* the second transition state in the aqueous cleavage of the B-F bond of [B(OH)F2-F]⁻ by OH⁻, 3 further explicit waters, etchant at 1 mol/L, dissociative path; at this point: B-O forms: B3LYP-D4/C-PCM (remark: continuum solvation is poor at so high a charge) B–F distance to the leaving group 3.799 Å, abs(ν_imag) 200 1/cm, bond-forming B–O distance 2.012 Å, angle between the forming bond and the leaving-group bond 38 °